crystal  symmetry  case  theory  remark  surface formation energy [J/m2]
Sr3Cu2In4(110) surface  C2/m, monoclinic  17.2-Å-thick slab  vdW-DF3-opt2  doubtful: it includes the strain energy of another functional's geometry  0.7
Cs2WBr6  Fm-3m  (110) surface, 11.2 Å film  r2SCAN  -  0.1
Fe2Sb3(10-11) surface  R-3c, rhombohedral  7.8-Å-thick slab  PET-OMat-S (machine-learned potential)  -  1.0
Ag7Cu3(110) surface  P4/mmm, tetragonal  8.1-Å-thick slab  r2SCAN  -  1.1